Computed values

Pb3Hf2O9F2 [C2/c] by r²SCAN+rVV10 → interband spacing to the next-higher band at the electron band edge 1.88 eV, minimum energy spacing between the highest and second-highest valence bands near the band edge 0.01 eV, hole effective mass in the lightest direction 2.33 m_e, abs(E_v↑ − E_v↓) 0.00 eV, VB1–VB2 splitting at the VBM 0.06 eV
PbW₂O₆ [Fm3̄m], (311) surface by r2SCAN meta-GGA → specific surface energy 1.00 J/m2
Ra(N₃)F [P4/nmm] by HSE06 hybrid DFT → net magnetization 0.00 μB per atom
In2Se3 [Cm] by r2SCAN meta-GGA → effective hole mass m_h* along the direction of largest mass 3.70 m_e, VB1–VB2 splitting at the VBM 0.27 eV, minimum energy spacing between the highest and second-highest valence bands near the band edge 0.04 eV, abs(E_v↑ − E_v↓) 0.00 eV